{"compound": "VSi", "space_group": "P213", "method": "AM05", "average volume per atom [Å3/atom]": 12.9}
{"compound": "tetragonal TaSiC₂", "space_group": "P4̄m2", "method": "DFT-PBEsol", "average volume per atom [Å3/atom]": 12.2}
{"compound": "hexagonal HfZrSbP", "space_group": "P6̄m2", "method": "DFT-HSE06", "average volume per atom [Å3/atom]": 20.7}
{"compound": "cubic SrCu₃Ge₄O₁₂", "space_group": "Im3̄", "system": "+1% biaxial strain in the (001) plane", "method": "PET-OMat-S (machine-learned potential)", "average volume per atom [Å3/atom]": 10.1}
{"compound": "tetragonal Pt₂B", "space_group": "P4/mmm", "method": "PET-OMat-S (machine-learned potential)", "average volume per atom [Å3/atom]": 13.2}
{"compound": "rhombohedral ordered In₀.₄Al₀.₆P", "space_group": "R3m", "system": "+1% biaxial strain in the (0001) plane", "method": "PET-MAD-S 1.6 (machine-learned potential)", "average volume per atom [Å3/atom]": 22.9}
{"compound": "hexagonal Cs₄RbKP₂", "space_group": "P6̄m2", "method": "DFT (LDA)", "average volume per atom [Å3/atom]": 37.3}
{"compound": "monoclinic Ti₂MoSiGe₅", "space_group": "C2", "method": "DFT-PBEsol", "average volume per atom [Å3/atom]": 14.9}